According to HSE06, intermetallic Ti₂Nb₂Ru (space group R3̄m) (remark: without LO-TO splitting) has a top zone-centre optical mode of 276 cm-1.
At the HSE06 level, TiMo2TaSi4 (space group Pmm2) (remark: without LO-TO splitting) shows a top zone-centre optical mode of 426 cm-1.